Crystal, System, Functional, Remark, Result
wurtzite GaN containing 16.7 at.% lutetium relative to total cations, "0% biaxially strained (0001) film, disorder represented by a single Ga40Lu8N48 SQS, concerted polarization flip through the flat-layered hexagonal structure", PBEsol, not checked against measurements, "energy barrier to polarisation reversal, ΔE_b 431.3 meV per formula unit; energy difference between the reversed and initial states at fixed dopant positions 1.3 meV per formula unit; spontaneous polarisation along c, taken as half the switched charge 123.2 μC/cm2"
"wz-AlN:Mg,Si with 16.7% Mg and 16.7% Si as percentages of all cation sites", "fully relaxed, one Al32Mg8Si8N48 SQS, lowest unconstrained polarization switching pathway found for 48 f.u.", LDA, not checked against measurements, "energy barrier to polarisation reversal, ΔE_b 83.4 meV per formula unit"
polar Pca2₁ phase of Hf0.5Zr0.5O2 with 6.25 cat.% Ga and compensating vacancies on 1.56% of O sites, "fully relaxed, one Hf15Zr15Ga2O63 SQS, lowest unconstrained polarization switching pathway found for 32 f.u.", LDA, not checked against measurements, "energy barrier to polarisation reversal, ΔE_b 30.9 meV per formula unit"
hexagonal wurtzite ZnO, "film orientation (0001), 0% biaxial strain, lowest unconstrained path located for switching 48 formula units", LDA, not checked against measurements, "energy barrier to polarisation reversal, ΔE_b 69.4 meV per formula unit"
Ti-doped polar orthorhombic ZrO2 (Pca2₁) with Ti on 6.25% of cation sites, "(111) thin film, in-plane biaxial strain +1%, one Zr30Ti2O64 quasirandom supercell, homogeneous ferroelectric switching with the path passing through the tetragonal polymorph", PBEsol, not checked against measurements, "energy barrier to polarisation reversal, ΔE_b 38.0 meV per formula unit; energy difference between the reversed and initial states at fixed dopant positions 4.7 meV per formula unit; spontaneous polarisation along c, taken as half the switched charge 50.2 μC/cm2"
wurtzite GaN containing 33.3 at.% yttrium relative to total cations, "+2% biaxially strained (0001) film, disorder represented by a single Ga32Y16N48 SQS, concerted polarization flip through the flat-layered hexagonal structure", LDA, not checked against measurements, "energy barrier to polarisation reversal, ΔE_b 241.9 meV per formula unit; energy difference between the reversed and initial states at fixed dopant positions -0.3 meV per formula unit"
polar orthorhombic (Pca21) ZrO2 with Sc on 6.25% of the cation sites and compensating vacancies on 1.56% of the O sites, "(001) film at -1% biaxial strain, one quasi-random Zr30Sc2O63 cell, uniform polarization reversal with oxygen crossing the cation planes, through Pbcm", r2SCAN, not checked against measurements, "energy barrier to polarisation reversal, ΔE_b 140.8 meV per formula unit; energy difference between the reversed and initial states at fixed dopant positions 1.5 meV per formula unit; spontaneous polarisation along c, taken as half the switched charge 66.6 μC/cm2"
polar orthorhombic (Pca21) Hf0.5Zr0.5O2 with Gd on 6.25% of the cation sites and Ta on 6.25% of the cation sites, "stress-free, one quasi-random Hf14Zr14Gd2Ta2O64 cell, lowest unconstrained path found for polarization reversal in 32 formula units", r2SCAN, not checked against measurements; its saddle is one of uniform reversal, "energy barrier to polarisation reversal, ΔE_b 42.4 meV per formula unit"
"wz-AlN:B,Y with 12.5% B and 12.5% Y as percentages of all cation sites", "fully relaxed, one Al36B6Y6N48 SQS, lowest unconstrained polarization switching pathway found for 48 f.u.", LDA, not checked against measurements, "energy barrier to polarisation reversal, ΔE_b 58.6 meV per formula unit"
hexagonal wurtzite Al0.67Sc0.33N with a cation-site Ti fraction of 4.17% and an anion-site C fraction of 4.17%, "fully relaxed, one Al30Sc16Ti2C2N46 SQS, lowest unconstrained polarization switching pathway found for 48 f.u.", r2SCAN+rVV10, not checked against measurements, "energy barrier to polarisation reversal, ΔE_b 67.7 meV per formula unit"
polar orthorhombic (Pca21) ZrO2 with Ge on 6.25% of the cation sites, "(001) film at 0% biaxial strain, one quasi-random Zr30Ge2O64 cell, uniform polarization reversal with oxygen crossing the cation planes, through Pbcm", HSE06 on r2SCAN+rVV10 geometries, not checked against measurements, "energy barrier to polarisation reversal, ΔE_b 194.4 meV per formula unit"
polar Pca2₁ phase of HfO2 with 3.12 cat.% Mg and compensating vacancies on 1.56% of O sites, "(111) thin film, in-plane biaxial strain +1%, one Hf31MgO63 quasirandom supercell, homogeneous ferroelectric switching with the path passing through the tetragonal polymorph", r2SCAN+rVV10, not checked against measurements; the tetragonal structure is distorted, "energy barrier to polarisation reversal, ΔE_b 63.4 meV per formula unit; energy difference between the reversed and initial states at fixed dopant positions 8.3 meV per formula unit; spontaneous polarisation along c, taken as half the switched charge 47.9 μC/cm2; out-of-plane spontaneous polarisation 27.6 μC/cm2"
wurtzite GaN containing 16.7 at.% lanthanum relative to total cations, "-2% biaxially strained (0001) film, disorder represented by a single Ga40La8N48 SQS, concerted polarization flip through the flat-layered hexagonal structure", r2SCAN+rVV10, not checked against measurements, "energy barrier to polarisation reversal, ΔE_b 472.4 meV per formula unit; energy difference between the reversed and initial states at fixed dopant positions 11.7 meV per formula unit; spontaneous polarisation along c, taken as half the switched charge 129.0 μC/cm2"
wurtzite AlN containing 8.33 at.% gadolinium relative to total cations, "-2% biaxially strained (0001) film, disorder represented by a single Al44Gd4N48 SQS, concerted polarization flip through the flat-layered hexagonal structure", r2SCAN, not checked against measurements, "energy barrier to polarisation reversal, ΔE_b 579.5 meV per formula unit; energy difference between the reversed and initial states at fixed dopant positions 0.8 meV per formula unit"
polar orthorhombic (Pca21) HfO2 with Y on 3.12% of the cation sites and F on 1.56% of the anion sites, "stress-free, one quasi-random Hf31YO63F cell, uniform polarization reversal with oxygen crossing the cation planes, through Pbcm", PBEsol, not checked against measurements, "energy barrier to polarisation reversal, ΔE_b 167.1 meV per formula unit; energy difference between the reversed and initial states at fixed dopant positions -0.1 meV per formula unit; spontaneous polarisation along c, taken as half the switched charge 66.8 μC/cm2"
polar Pca2₁ phase of Hf0.5Zr0.5O2 with 6.25 cat.% Sc and compensating vacancies on 1.56% of O sites, "uniform cation-plane-crossing switching path through Pbcm (oxygen crosses), (001) film, ε_biax = -3%, one quasirandom Hf15Zr15Sc2O63 cell", r2SCAN, not checked against measurements, "energy barrier to polarisation reversal, ΔE_b 116.3 meV per formula unit; energy difference between the reversed and initial states at fixed dopant positions 2.4 meV per formula unit; spontaneous polarisation along c, taken as half the switched charge 65.9 μC/cm2"
wurtzite GaN with Ca on 8.33% of the cation sites and Ta on 4.17% of the cation sites, "stress-free, one quasi-random Ga42Ca4Ta2N48 cell, lowest unconstrained path found for polarization reversal in 48 formula units", LDA, not checked against measurements, "energy barrier to polarisation reversal, ΔE_b 96.7 meV per formula unit"
polar Pca2₁ phase of Hf0.5Zr0.5O2 with 6.25 cat.% Ga and compensating vacancies on 1.56% of O sites, "(111) thin film, in-plane biaxial strain 0%, one Hf15Zr15Ga2O63 quasirandom supercell, homogeneous ferroelectric switching with the path passing through the tetragonal polymorph", LDA, not checked against measurements; the tetragonal structure is distorted, "energy barrier to polarisation reversal, ΔE_b 44.5 meV per formula unit; energy difference between the reversed and initial states at fixed dopant positions 36.3 meV per formula unit; spontaneous polarisation along c, taken as half the switched charge 48.0 μC/cm2"
polar orthorhombic (Pca21) HfO2 with Sc on 6.25% of the cation sites and compensating vacancies on 1.56% of the O sites, "(001) film at -3% biaxial strain, one quasi-random Hf30Sc2O63 cell, uniform polarization reversal with oxygen crossing the cation planes, through Pbcm", HSE06 on r2SCAN+rVV10 geometries, not checked against measurements, "energy barrier to polarisation reversal, ΔE_b 138.9 meV per formula unit"
"wz-GaN:Mg,Nb with 25% Mg and 12.5% Nb as percentages of all cation sites", "zero stress, single Ga30Mg12Nb6N48 SQS, homogeneous polarization switching via the nonpolar h-BN-like phase", r2SCAN, not checked against measurements, "energy barrier to polarisation reversal, ΔE_b 218.0 meV per formula unit; energy difference between the reversed and initial states at fixed dopant positions 1.4 meV per formula unit; spontaneous polarisation along c, taken as half the switched charge 124.8 μC/cm2"
polar orthorhombic (Pca21) HfO2 with Pb on 6.25% of the cation sites and compensating vacancies on 3.12% of the O sites, "stress-free, one quasi-random Hf30Pb2O62 cell, uniform polarization reversal with the polar and spacer layers swapping roles", r2SCAN+rVV10, not checked against measurements, "energy barrier to polarisation reversal, ΔE_b 84.8 meV per formula unit; energy difference between the reversed and initial states at fixed dopant positions 58.4 meV per formula unit; spontaneous polarisation along c, taken as half the switched charge 47.6 μC/cm2"
wz-GaN:Sc (41.7 at.% of cations) with Sc in unbroken [0001] columns, "σ = 0, Ga28Sc20N48 cell, uniform +P → layered hexagonal → −P switching", r2SCAN, not checked against measurements, "energy barrier to polarisation reversal, ΔE_b 158.4 meV per formula unit; energy difference between the reversed and initial states at fixed dopant positions -0.1 meV per formula unit"
polar orthorhombic (Pca21) HfO2 with Y on 6.25% of the cation sites and Nb on 6.25% of the cation sites, "stress-free, one quasi-random Hf28Y2Nb2O64 cell, uniform polarization reversal with oxygen crossing the cation planes, through Pbcm", r2SCAN, not checked against measurements, "energy barrier to polarisation reversal, ΔE_b 169.0 meV per formula unit; energy difference between the reversed and initial states at fixed dopant positions 1.3 meV per formula unit; spontaneous polarisation along c, taken as half the switched charge 69.2 μC/cm2"
polar Pca2₁ ZrO2 with cation-site fractions of 12.5% Sc and 12.5% Ta, "σ = 0, Zr24Sc4Ta4O64 SQS (one configuration), homogeneous P reversal through Pbcm, O anions traversing the metal planes", HSE06 on r2SCAN+rVV10 geometries, not checked against measurements, "energy barrier to polarisation reversal, ΔE_b 158.0 meV per formula unit"
polar Pca2₁ phase of Hf0.5Zr0.5O2 with 6.25 cat.% La and compensating vacancies on 1.56% of O sites, "(111) layer, -1% biaxial strain, one quasi-random Hf15Zr15La2O63 structure, lowest polarization-inversion path found with no constraint on the path, 32 formula units", HSE06 on r2SCAN+rVV10 geometries, not checked against measurements, "energy barrier to polarisation reversal, ΔE_b 48.5 meV per formula unit"
C-doped polar orthorhombic Hf0.5Zr0.5O2 (Pca2₁) with C on 6.25% of cation sites, "fully relaxed, one Hf15Zr15C2O64 SQS, lowest unconstrained polarization switching pathway found for 32 f.u.", r2SCAN+rVV10, not checked against measurements, "energy barrier to polarisation reversal, ΔE_b 57.0 meV per formula unit"
polar orthorhombic (Pca21) HfO2 with Ca on 3.12% of the cation sites and compensating vacancies on 1.56% of the O sites, "(111) film at -2% biaxial strain, one quasi-random Hf31CaO63 cell, uniform polarization reversal through the tetragonal structure", PBEsol, "not checked against measurements; the tetragonal structure is no minimum here, so the path may pass by others", "energy barrier to polarisation reversal, ΔE_b 55.2 meV per formula unit; energy difference between the reversed and initial states at fixed dopant positions 21.7 meV per formula unit; spontaneous polarisation along c, taken as half the switched charge 53.0 μC/cm2"
"polar orthorhombic (Pca21) HfO2 with Ce on 12.5% of the cation sites, with the dopants clustered on neighbouring sites", "stress-free, Hf28Ce4O64 cell, lowest unconstrained path found for polarization reversal in 32 formula units", r2SCAN, not checked against measurements; its saddle is one of uniform reversal, "energy barrier to polarisation reversal, ΔE_b 50.4 meV per formula unit"
polar orthorhombic (Pca21) ZrO2 with Al on 6.25% of the cation sites and compensating vacancies on 1.56% of the O sites, "(001) film at 0% biaxial strain, one quasi-random Zr30Al2O63 cell, uniform polarization reversal with oxygen crossing the cation planes, through Pbcm", HSE06 on r2SCAN+rVV10 geometries, not checked against measurements, "energy barrier to polarisation reversal, ΔE_b 165.5 meV per formula unit"
"Nb/N co-substituted polar orthorhombic HfO2, Nb at 12.5% of the cation sublattice and N at 6.25% of the anion sublattice", "fully relaxed, one Hf28Nb4O60N4 SQS, lowest unconstrained polarization switching pathway found for 32 f.u.", HSE06 on r2SCAN+rVV10 geometries, not checked against measurements, "energy barrier to polarisation reversal, ΔE_b 69.2 meV per formula unit"
"wz-AlN:Ca,V with 4.17% Ca and 2.08% V as percentages of all cation sites", "zero stress, single Al45Ca2VN48 SQS, homogeneous polarization switching via the nonpolar h-BN-like phase", r2SCAN, not checked against measurements, "energy barrier to polarisation reversal, ΔE_b 215.7 meV per formula unit; energy difference between the reversed and initial states at fixed dopant positions 0.7 meV per formula unit; spontaneous polarisation along c, taken as half the switched charge 131.7 μC/cm2"
polar orthorhombic (Pca21) ZrO2 with In on 12.5% of the cation sites and Nb on 12.5% of the cation sites, "stress-free, one quasi-random Zr24In4Nb4O64 cell, lowest unconstrained path found for polarization reversal in 32 formula units", PBEsol, not checked against measurements, "energy barrier to polarisation reversal, ΔE_b 25.6 meV per formula unit"